Within r²SCAN, Zr₆GaSn (#200) is found to have a 4d-projected electron count per Zr site in the occupied bands of 3.1, a Zr 4d-band center vs. EF (occupied states) of -1.50 eV, a 4s-projected electron count per Ga site in the occupied bands of 1.2, a Ga 4s-band center vs. EF (occupied states) of -6.71 eV, a 4p-projected electron count per Ga site in the occupied bands of 2.6 and a Ga 4p-band center vs. EF (occupied states) of -2.20 eV. TlAgS₃ (#62) was studied in r2SCAN+rVV10, where its 6s-projected electron count per Tl site in the occupied bands equals 1.9, its mean energy of the filled thallium 6s states measured from the valence band edge equals -4.73 eV, its 6p-projected electron count per Tl site in the occupied bands equals 1.0, its 4d-projected electron count per Ag site in the occupied bands equals 9.8, its mean energy of the filled silver 4d states measured from the valence band edge equals -3.79 eV and its 3p-projected electron count per S site in the occupied bands equals 4.3. Within r2SCAN+U, SrLa3Co2Ti2O12 (C222) is found to have a 3d-projected electron count per Ti site in the occupied bands of 1.9, a Ti 3d-band center vs. EF (occupied states) of -4.19 eV, a 2p-projected electron count per O site in the occupied bands of 5.0 and an O 2p-band center vs. EF (occupied states) of -3.26 eV. Within r²SCAN, Ag₂Au₂In (#12) is found to have a 5p-projected electron count per In site in the occupied bands of 2.5 and an In 5p-band center vs. EF (occupied states) of -3.80 eV.